intermetallic Ti2MnCu (P4/mmm, no. 123) by r2SCAN -> interband ε2 (3 eV) 25, interband ε2 (5 eV) 12
hexagonal rhodium monoboride by r2SCAN -> interband ε2 (0.5 eV) 0.00, interband ε2 (0.75 eV) 0.56, interband ε2 (1 eV) 11, interband ε2 (1.25 eV) 18, interband ε2 (1.5 eV) 16, interband ε2 (2 eV) 12
Chevrel phase CaMo6Se8 by r2SCAN -> interband ε2 (0.5 eV) 10, interband ε2 (0.75 eV) 8.7, interband ε2 (1 eV) 4.9, interband ε2 (1.25 eV) 3.4, interband ε2 (1.5 eV) 2.4, interband ε2 (2 eV) 5.2
MgAuSb (magnesium gold antimonide) (F-43m, no. 216) by r2SCAN -> interband ε2 (0.5 eV) 16, interband ε2 (0.75 eV) 15, interband ε2 (1 eV) 13, interband ε2 (1.25 eV) 12, interband ε2 (1.5 eV) 13, interband ε2 (2 eV) 12
Fe3SnGe (iron tin germanide) (R-3m, no. 166) by r2SCAN -> interband ε2 (0.5 eV) 41, interband ε2 (0.75 eV) 46, interband ε2 (1 eV) 47, interband ε2 (1.25 eV) 34, interband ε2 (1.5 eV) 30, interband ε2 (2 eV) 20
Ni2Sb3As (Pm, no. 6) by r2SCAN -> interband ε2 (3 eV) 20, interband ε2 (5 eV) 6.9
intermetallic Y4ZrRh5 (P4/mmm, no. 123) by r2SCAN -> interband ε2 (0.5 eV) 82, interband ε2 (0.75 eV) 39, interband ε2 (1 eV) 31, interband ε2 (1.25 eV) 20, interband ε2 (1.5 eV) 15, interband ε2 (2 eV) 9.7
DyPt2Si (Pnma) by r2SCAN -> interband ε2 (3 eV) 13, interband ε2 (5 eV) 8.2
BaPd2GaSb (barium palladium gallium antimonide) (P4/nmm, no. 129) by r2SCAN -> interband ε2 (3 eV) 5.9, interband ε2 (5 eV) 5.9
V3Ru4Ge (R-3m) by r2SCAN -> interband ε2 (0.5 eV) 50, interband ε2 (0.75 eV) 37, interband ε2 (1 eV) 26, interband ε2 (1.25 eV) 27, interband ε2 (1.5 eV) 39, interband ε2 (2 eV) 43
intermetallic Ca8Ir2Ga (C2/m, no. 12) by r2SCAN -> interband ε2 (0.5 eV) 59, interband ε2 (0.75 eV) 28, interband ε2 (1 eV) 19, interband ε2 (1.25 eV) 21, interband ε2 (1.5 eV) 21, interband ε2 (2 eV) 13
La2MgPt4Sb3 (P-4m2) by r2SCAN -> interband ε2 (3 eV) 11, interband ε2 (5 eV) 7.7
intermetallic SrAgSn (Imm2, no. 44) by r2SCAN -> interband ε2 (3 eV) 12, interband ε2 (5 eV) 4.2
Hf6CuSn2 (P-62m) by r2SCAN -> interband ε2 (0.5 eV) 48, interband ε2 (0.75 eV) 29, interband ε2 (1 eV) 19, interband ε2 (1.25 eV) 20, interband ε2 (1.5 eV) 19, interband ε2 (2 eV) 20
Zn3Al (Pmmm) by r2SCAN -> interband ε2 (3 eV) 11, interband ε2 (5 eV) 1.5
ScRh2Si (scandium rhodium silicide) (I4/mmm, no. 139) by r2SCAN -> interband ε2 (0.5 eV) 13, interband ε2 (0.75 eV) 10, interband ε2 (1 eV) 11, interband ε2 (1.25 eV) 13, interband ε2 (1.5 eV) 14, interband ε2 (2 eV) 14